crystal	space group	theory	remark	magnetic moment [μB per atom]
RbBaBiF6	Imm2	r2SCAN	-	0.00
PoO2	Fm-3m	r2SCAN+rVV10	-	0.00
CoGeAs	Pmn2_1	r2SCAN	the magnetic order is undecided	0.08
AgCuI2	P-4m2	r2SCAN+rVV10	-	0.00
NaAlTe2	I4/mcm	r2SCAN+rVV10	-	0.00
Ba3Ir4Sb4	I-43m	r2SCAN+rVV10	-	0.18
NaBiCl6	R-3	vdW-DF3-opt2	-	0.00
BAs	R3m	r2SCAN	-	0.00
RbLuSnO4	Pnma	r2SCAN	-	0.00
NpOSe	P4/nmm	r2SCAN	the magnetic order is undecided	1.00
Pr2ScPt2	C2/m	r2SCAN	4f moments left out	0.07
TlSnI3	Pnma	r2SCAN+rVV10	-	0.00